{"compound": "ThFeCoAs₂", "space_group": "P4/nmm", "method": "r²SCAN", "largest atomic magnetic moment [Bohr magnetons]": 2.19, "spontaneous magnetization [T]": 0.00, "magnitude of the spin polarization at the Fermi level [%]": 0.0, "energy by which FM order is favored over the best competing order [meV per magnetic atom]": -28.8}
{"compound": "KYCo₂O₅", "space_group": "P4/mmm", "method": "r2SCAN+U", "largest atomic magnetic moment [Bohr magnetons]": 2.71, "spontaneous magnetization [T]": 0.00, "energy by which FM order is favored over the best competing order [meV per magnetic atom]": -365}